Simulation summary

HSE06-D3(BJ)//r2SCAN+rVV10 predicts that the reaction Mo(CO)6 → Mo(CO)5* + CO on 2×1-reconstructed Si(100) with both atoms of each dimer terminated by one Cl apiece (in-plane cell area 1.18 nm²) (remark: r2SCAN+rVV10 missed its lab check on barriers) has a reaction barrier from the adsorbed state of 1.50 eV and a transition-state energy relative to the separated reactants of 1.12 eV.

ωB97M-V//r2SCAN+rVV10 gives the reaction O-H* + O-SiHCl2* → (O)2SiHCl* + HCl (later ligand exchange; following O-H* + SiHCl3 → O-SiHCl2* + HCl; the grafted Si is bonded to one O of the surface) on (0001)-oriented α-Al2O3 with a hydroxylated surface, 15.3 bridge-bonded OH per nm² (in-plane supercell area 1.37 nm²) (remark: r2SCAN+rVV10 missed its lab check on barriers) an activation barrier of 0.49 eV, a reverse barrier from the adsorbed products of 0.20 eV and an overall reaction barrier, maximum energy rise from any state to a subsequent state, including product desorption of 0.59 eV.

r2SCAN+rVV10 predicts that the reaction N-SiH2I* + H → N-SiHI* + H2 (hydrogen abstraction by a radical; following N-H* + SiH2I2 → N-SiH2I* + HI; the grafted Si is bonded to one NH of the surface) on β-Si3N4(0001) with 6.0 NH2 and 6.0 NH per nm² (1.50 nm² cell) (remark: not checked against measurements; no saddle was found) has an activation barrier (from the start of the path) of 0.00 eV and an effective barrier with desorption included (largest climb from any state to a later one along the reaction path) of 0.05 eV.

HSE06-D3(BJ)//r2SCAN+rVV10 with a CCSD(T) cluster correction gives the etch step (*O)2SiF2 + H2(g) → (*O)SiHF2 + *OH (H2 breaking the Si-O back bond; once the site has reacted with 1 HF) on (101)-oriented α-cristobalite SiO2 with 4.9 single surface silanol groups per square nanometer (A_cell = 1.63 nm²) (remark: r2SCAN+rVV10 missed its lab check on barriers) an activation energy Ea with respect to the adsorbed reactant state of 2.60 eV, a transition-state energy relative to the separated reactants of 2.50 eV and a backward barrier of 1.51 eV.

HSE06-D3(BJ)//r2SCAN+rVV10 predicts that the reaction Si3H8(g) + H* → Si2H5* + SiH4(g) (exchange with a surface group; the molecule's Si atom gives one of its own H atoms to the leaving group, and takes the surface's) at a surface Ge atom next to Si on H-covered Si(001)-2×1 (2.36 nm² cell) (remark: not checked against measurements) has an energy barrier measured from the adsorbed state of 1.82 eV, a transition-state energy relative to the separated reactants of 1.16 eV, a reverse barrier from the adsorbed products of 2.10 eV and an overall reaction barrier, maximum energy rise from any state to a subsequent state, including product desorption of 1.82 eV.

RPBE//r2SCAN+rVV10 gives the reaction GeH4(g) → GeH3* + H* (dissociative adsorption; GeH3 goes to the Ge rest atom and H to the Ge adatom) at an adatom and the nearest rest atom (bare Ge and bare Ge) on unpassivated Ge(111)-2×2 surface with germanium adatoms (in-plane supercell area 1.66 nm²) (remark: r2SCAN+rVV10 missed its lab check on barriers) an energy barrier measured from the adsorbed state of 1.00 eV, a transition-state energy relative to the separated reactants of 1.14 eV, a reverse activation barrier Ea(rev) of 1.50 eV and an energetic span δE, max(Ej − Ei) with state j after state i of 1.14 eV.

rev-vdW-DF2//r2SCAN+rVV10 predicts that the reaction C4H10N* → C4H8 + NH2* at a full inhibitor layer of butylamine (bound by BuNH2 → C4H10N* + ½ H2; 6.1 per nm²) on bare W(110) (1.48 nm² cell) (remark: r2SCAN+rVV10 missed its lab check on layers' densities and losses) has an activation energy of 1.73 eV, a maximum barrier from a local minimum on the reaction path of 1.79 eV, a reaction energy excluding product desorption of 1.63 eV, a reaction energy ΔE, products fully separated of 1.71 eV and a reaction energy for desorption of the gaseous product of 0.08 eV.

rev-vdW-DF2//r2SCAN+rVV10 gives the reaction H* + H* → H2(g) (recombinative desorption) at two neighbouring top atoms (Ga-H and Ga-H) on H-covered GaN(0001), strained by −3.0% in its plane (H adatoms at 0.75 per surface atom, 0.99 nm² cell) (remark: r2SCAN+rVV10 missed its lab check on barriers) an activation barrier of 2.48 eV and a reverse barrier from the adsorbed products of 0.38 eV.

HSE06-D3(BJ)//r2SCAN+rVV10 gives the reaction GeH4(g) → GeH3* + H* (dissociative adsorption) at the two atoms of one dimer (bare Si and bare Si) on clean (2×1)-reconstructed Si0.25Ge0.75(001) under −3.0% epitaxial strain, matched to Si (in-plane supercell area 2.36 nm²) (remark: r2SCAN+rVV10 missed its lab check on barriers; one random arrangement of the alloy; other bonds change too; the saddle covers only part of the step) an energy barrier measured from the adsorbed state of 0.41 eV and a transition-state energy relative to the separated reactants of -0.12 eV.